Simulation summary

compound; space group; case; functional; remark; result
vanadium digermanide; P6_222; As as a dilute alloying solute; r2SCAN; "it replaces Ge; with a chemical potential of 0.0 eV for the replaced atom"; heat of solution from its element 0.00 eV
Ag4P2S7; C2/c; (11-1) facet, terminated by Ag over S, from the bulk band edges; HSE06; -; electron affinity 3.07 eV
BaBi2F8; C2/m; (001) facet, terminated by BaF2 over F, from the bulk band edges; r2SCAN; -; electron affinity 1.51 eV
Mn2RuSn; I-4m2; (112) facet, terminated by Mn2RuSn over Mn2RuSn; r2SCAN; -; tensile surface stress averaged over directions 2.2 N/m
CuSi2P3; Cc; vanadium substitutional on Cu; r2SCAN with HSE06 band edges; -; "unpaired electrons (charge +2) 2; unpaired electrons (charge +1) 3; unpaired electrons (charge 0) 4"
alpha-alumina; R-3c; complex of an O vacancy defect and a Hf substitutional on Al; r2SCAN; -; binding energy (positive if they attract) (Hf_Al(-1) + v_O(-2) → Hf_Al–v_O(-3)) 3.51 eV
Ni(N2H5)2(SO4)2; P-1; (001) surface, ending in H over H and 2 O; r2SCAN+U+rVV10; -; calculated gap at face 4.22 eV
ordered ZnSe0.5S0.5; R3m; S-on-Zn antisite, site at 0 0 0, multiplicity 3, Wyckoff letter a; HSE06; further charges may be stable; "transition level above valence band (+2/+1) 0.17 eV; transition level below conduction band (+2/+1) 2.44 eV; transition level above valence band (+1/0) 0.52 eV; transition level below conduction band (+1/0) 2.09 eV; transition level above valence band (0/-2) 1.61 eV; transition level below conduction band (0/-2) 1.00 eV"
Ge3N4; P31c; (0001) surface, ending in 3 N over Ge3N, from the bulk band edges; HSE06; -; electron affinity 3.82 eV
dolomite-type MgSn(BO3)2; -; B vacancy defect; r2SCAN with HSE06 band edges; -; "unpaired electrons (charge +2) 1; unpaired electrons (charge +1) 0.00; unpaired electrons (charge 0) 1; unpaired electrons (charge -1) 2; unpaired electrons (charge -2) 1; unpaired electrons (charge -3) 0.00"
beta-gallium selenide; P6_3/mmc; Se vacancy defect; r2SCAN+rVV10 with HSE06 band edges; -; "transition level above valence band (0/-1) 1.08 eV; transition level below conduction band (0/-1) 0.80 eV; transition level above valence band (-1/-2) 1.47 eV; transition level below conduction band (-1/-2) 0.41 eV"
Y5Si1.5In1.5; P63/mcm; random alloy; r2SCAN; -; volume 27.1 Å³ per atom